- CoCuAl₃ (space group P3m1), Ni_Cu center, 1-in-6 replacement: DFT (PBEsol) DOS within ~0.4 eV of EF 0.345 states/eV per atom
- TiP-type hafnium phosphide (space group P6₃/mmc): DFT (LDA) DOS within ~0.4 eV of EF 0.284 states/eV per atom
- TiAu4 (space group I4/m), Ta substituting for Ti, 25% Ta: DFT (PBE) (remark: doubtful) DOS within ~0.4 eV of EF 0.551 states/eV per atom
- Si₂CGe (space group Cm), V_C[0] center, +2% biaxial strain in the (101̄0) plane of the ordered structure, 32-atom supercell: DFT (LDA) DOS within ~0.4 eV of EF 0.173 states/eV per atom
- C15 yttrium dialuminide, Y_Al[0] center, 24-atom simulation cell: DFT (LDA) DOS within ~0.4 eV of EF 0.584 states/eV per atom
- rock-salt TiC (space group Fm-3m): PW91 DOS within ~0.4 eV of EF 0.157 states/eV per atom
- Si₃CGe₂ (space group P3m1), V_Ge[0] center (site 2 of 2), 24-atom simulation cell: DFT (r2SCAN) DOS within ~0.4 eV of EF 0.232 states/eV per atom
- zirconium nitride (space group Immm): vdW-DF2 DOS within ~0.4 eV of EF 0.331 states/eV per atom
- MnCoIn₂ (space group P4/mmm): DFT (PBEsol) DOS within ~0.4 eV of EF 1.028 states/eV per atom, spin polarisation in the vicinity of the Fermi level -50.95 %, maximum spin magnetic moment on a single atom 3.247 μ_B
- InAlAsSb (space group R3m), V_Al[0] center, 28-atom simulation cell: revTPSS DOS within ~0.4 eV of EF 0.385 states/eV per atom
- NbWTe4 (space group P-6m2), neutral Te-on-Nb antisite, 24-atom cell: DFT (PBE) DOS within ~0.4 eV of EF 0.403 states/eV per atom
- TaW₃Si₈ (space group P4/mmm): LAK DOS within ~0.4 eV of EF 0.203 states/eV per atom